Task: estimate the r2SCAN ΔSCF on r2SCAN+rVV10 geometries result for a C atom (in C8H23OSb2Si2; bonded to 2 H, O and C) of the adsorbed product of the step O-Sb(OEt)2* + Sb(SiMe3)3 → O-Sb(OEt)(Sb(SiMe3)2)* + SiMe3(OEt) (earlier: Sb(OEt)3 binds at O-H and loses OEt as EtOH) on α-cristobalite SiO2(101) slab with single (Q3) silanols at a coverage of 4.9 nm⁻² (adsorbed at an areal density of 0.61/nm²) (remark: not checked against measurements; the product may have lower forms).
Answer: initial-state part of the C 1s shift (relative to C bonded to 2 H, O and C in gaseous Sb(OEt)3) 0.78 eV